Simulation summary

Fd-3m Ge(100) on F-43m SiC(110) was studied in r2SCAN+rVV10 with HSE06 band edges, where its valence-band offset (Ge minus SiC) equals 1.68 eV and its conduction-band offset (Ge minus SiC) equals 0.12 eV.
Within r2SCAN with HSE06 band edges, a CuTe contact to AlGaAs<sub>2</sub>(110) (remark: this method failed its lab check) is found to have a Φ<sub>Bn</sub> of 1.14 eV and a Φ<sub>Bp</sub> of 0.60 eV.
Within r2SCAN+rVV10, tetragonal WSi<sub>2</sub>(101) deposited on rhombohedral Sb<sub>2</sub>Te<sub>3</sub>(0001) (remark: this method failed a lab check: work of separation) is found to have a work of separation W<sub>sep</sub> of 0.92 J/m^2.
Within r2SCAN with HSE06 band edges, a Ni<sub>2</sub>Ga<sub>3</sub> contact to In<sub>2</sub>AsP(001) (remark: this method failed its lab check) is found to have a Φ<sub>Bn</sub> of 0.07 eV and a Φ<sub>Bp</sub> of 0.68 eV.